monoclinic HfO2, H_i-Ba_Hf, charge 0, spin 1/2, about C1 symmetry, nucleus: O with 3 Hf at 2.05 to 2.12 Å, 2.65 Å from the atom with the most spin by hybrid DFT (HSE06) (remark: this charge is never the stable one) → smallest-magnitude principal value of the ¹⁷O hyperfine tensor -2.22 MHz, intermediate-magnitude principal value of the ¹⁷O hyperfine tensor -2.36 MHz, largest-magnitude principal value of the ¹⁷O hyperfine tensor -15.2 MHz, core-polarization contribution to the ¹⁷O isotropic hyperfine coupling constant 3.40 MHz